* rhombohedral ZrLa₃Tl₃S₈ (R3̄m, No. 166): r2SCAN+rVV10 Vzz at the Tl nucleus -7.36 ×10²¹ V/m², EFG asymmetry parameter η at the Tl site 0.23, Vzz at the La nucleus 8.40 ×10²¹ V/m², EFG asymmetry parameter η at the La site 0.14, size of the La NMR quadrupolar coupling CQ 41.8 MHz, highest nuclear quadrupole resonance frequency of lanthanum 8.95 MHz
* monoclinic Ba₄NaF₁₀ (C2/m, No. 12): DFT (r2SCAN) depth of the opposite-spin VBM below the overall VBM 0.00 eV, opposite-spin conduction band edge above the CBM 5.82 eV
* hexagonal AlTaHf₂B₈ (P6/mmm, No. 191): DFT (r2SCAN) Hf 5d contribution to N(EF) in states per eV per Hf atom 0.39, Ta 5d contribution to N(EF) in states per eV per Ta atom 0.46, Al 3p contribution to N(EF) in states per eV per Al atom 0.020, B 2p contribution to N(EF) in states per eV per B atom 0.074
* orthorhombic Sn₂BaF₁₁ (Cmmm, No. 65): DFT (r2SCAN) shear modulus G 19.1 GPa, tensile modulus 49.9 GPa, Poisson's coefficient ν 0.30, density 3.66 g/cm3, bulk modulus B 40.5 GPa, universal elastic anisotropy index 0.99
* monoclinic RhTa₂Te₆ (C2/m, No. 12): r2SCAN+rVV10 ħω_p 2.83 eV, square root of the mean-square Fermi velocity 4.36 ×10⁵ m/s, ρ0 × λ 27.7 ×10⁻¹⁶ Ω m², lowest plasma frequency ωp 1.73 eV, plasma frequency along the direction where it is highest 3.98 eV, resistivity–mean free path product along the best axis 14.4 ×10⁻¹⁶ Ω m²
* tetragonal Zn₄Cu₃Pd (P4/mmm, No. 123): DFT (r2SCAN) ε2^inter(0.5 eV) 42, ε2^inter(0.75 eV) 24, ε2^inter(1 eV) 11, ε2^inter(1.25 eV) 4.2, ε2^inter(1.5 eV) 2.7, ε2^inter(2 eV) 1.4
* Al(SH)S (Cmc21): r2SCAN+rVV10 energy above the convex hull 15 meV per atom, cohesive energy Ec 3.90 eV per atom, density 2.21 g/cm3
* monoclinic Pd₃LaBa₄O₁₂ (C2/m, No. 12): DFT (r2SCAN) volume per atom 15.4 A^3/atom
* hexagonal MoW₂S₆ (P6̄m2, No. 187): r2SCAN+rVV10 shifted to the HSE06 gap long-wavelength index of refraction 3.30, optical permittivity ε_opt 10.9, refractive index n (λ = 589 nm) 3.98, double refraction at long wavelengths 0.749, Δn at 589 nm 1.443, direct absorption edge (α = 1 μm⁻¹) 2.14 eV
* orthorhombic PdCo₂P (Cmcm, No. 63): DFT (r2SCAN) magnetic moment at the Co site 1.17 Bohr magnetons, magnetic moment at the Pd site 0.05 Bohr magnetons, magnetic moment at the P site -0.04 Bohr magnetons
* triclinic CaRb₂Si₄O₁₀ (P1̄, No. 2): r2SCAN with spin–orbit coupling valence-band spin splitting Δv 0.00 meV, linear-in-k valence-band spin-splitting parameter 0.00 eV Å, CB spin splitting 0.00 meV, CB spin-splitting coefficient α 0.00 eV Å
* tetragonal TaGeSi (P4/nmm, No. 129): DFT (r2SCAN) volume per atom 16.1 A^3/atom
* hexagonal ordered Cu₃Ga₀.₅Al₀.₅ (P6̄m2, No. 187): DFT (r2SCAN) volume per atom 12.1 A^3/atom
* rhombohedral SnFe₃Ge (R3̄m, No. 166): DFT (r2SCAN) volume per atom 15.3 A^3/atom
* tetragonal Zn₄CaSi₃ (P4/mmm, No. 123): DFT (r2SCAN) product of resistivity and electron mean free path along the least favourable axis 36.7 ×10⁻¹⁶ Ω m²
* rhombohedral CaSrAsBr (R3m, No. 160): r2SCAN+rVV10 shifted to the HSE06 gap refractive index at 589 nm (E ⊥ c) 2.78, refractive index n in the crystallographic c direction at λ = 589 nm 2.59
* RbNa2TiF6 (Pnnm): r2SCAN+U shifted to the HSE06 gap long-wavelength index of refraction 1.42, optical permittivity ε_opt 2.02, refractive index n (λ = 589 nm) 1.43, double refraction at long wavelengths 0.007, Δn at 589 nm 0.007, Abbe value 76
* rhombohedral Nb₆YbK₂Cl₁₈ (R3̄, No. 148): DFT (r2SCAN) magnetic moment at the Yb site 0.29 Bohr magnetons
* monoclinic Ga₂PdCa₂ (C2/m, No. 12): DFT (r2SCAN) volume per atom 22.6 A^3/atom
* sodalite-type Mg₄P₆N₁₂S: DFT (r2SCAN) energy separation ΔE to the next valence band 0.00 eV
* hexagonal ScS (P6₃/mmc, No. 194): DFT (r2SCAN) perceptual lightness L* 84, CIELAB a* (+ red, − green) -4, color parameter b* 16, C* (CIELAB color) 17
* monoclinic RuNiLi₄O₆ (C2, No. 5): r2SCAN+U shifted to the HSE06 gap long-wavelength index of refraction 2.39, optical permittivity ε_opt 5.69, refractive index n (λ = 589 nm) 2.64, double refraction at long wavelengths 0.319, Δn at 589 nm 0.474, direct absorption edge (α = 1 μm⁻¹) 2.56 eV
* monoclinic Pd₄Co₃ (C2/m, No. 12): DFT (r2SCAN) C44 93.2 GPa, C55 58.7 GPa, C66 94.9 GPa, C15 -17.4 GPa, C25 0.5 GPa, C35 31.3 GPa
* Sb2AsS4Cl (C2/m): r2SCAN+rVV10 average partial charge on antimony by Bader partitioning 1.29 e, average partial charge on arsenic by Bader partitioning 1.02 e, average partial charge on sulfur by Bader partitioning -0.75 e, average partial charge on chlorine by Bader partitioning -0.59 e
* ZnVO3 (Pnma): hybrid DFT (HSE06) largest magnitude of the magnetisation integrated over one V-centred atomic sphere 0.79 Bohr magnetons
* NaCl-type KBr: r2SCAN+rVV10 shifted to the HSE06 gap long-wavelength index of refraction 1.61, optical permittivity ε_opt 2.59, refractive index n (λ = 589 nm) 1.63, Abbe value 39, direct absorption edge (α = 1 μm⁻¹) 5.69 eV, calculated absorption onset energy minus bandgap 0.01 eV; vs experiment: refractive index = 1.5 (at 2500 nm), electronic permittivity = 2.36 (NaCl structure, 290 K)
* Rb2Ti4H3F21 (P-1): DFT (r2SCAN) C45 1.1 GPa, C46 2.9 GPa, C56 1.9 GPa
* tetragonal IrRu₄Sc₅ (P4/mmm, No. 123): DFT (r2SCAN) mean interband ε″ (800–2500 nm) 15
* α-B₂O₃: r2SCAN with spin–orbit coupling valence-band spin splitting Δv 7 meV, CB spin splitting 0.00 meV
* triclinic MoVO₅ (P1, No. 1): r2SCAN+U+rVV10 magnetic moment per atom 0.14 Bohr magnetons per atom
* rhombohedral V₂Mn₂BaO₈ (R3̄, No. 148): hybrid DFT (HSE06) largest magnitude of the magnetisation integrated over one Mn-centred atomic sphere 4.18 Bohr magnetons
* Ho2RhSi3 (P63/mmc): DFT (r2SCAN) ratio of absorption cross-section to particle volume for a small sphere suspended in water at wavelengths of 400 to 700 nm 14 μm²/μm³, ratio of absorption cross-section to particle volume for a small sphere suspended in water at wavelengths of 700 to 1350 nm 5.4 μm²/μm³